First-principles data

Task: estimate the r2SCAN result for oxygen interstitial close to the amorphous Al₂O₃/amorphous In₃GaZn₂O₈ interface (2.5 Å into the amorphous In3GaZn2O8 from interface 2, bonded to 1 Ga + 2 In + 1 Zn at charge +1, bonded to 3 In + 1 Zn at charge -2) (remark: one site in one model; the glass itself may hold the carrier; the same calculation in HSE06 missed its lab check).
Answer: Fermi level above the amorphous In₃GaZn₂O₈ VBM at which charge states 0 and -2 have equal formation energy 1.03 eV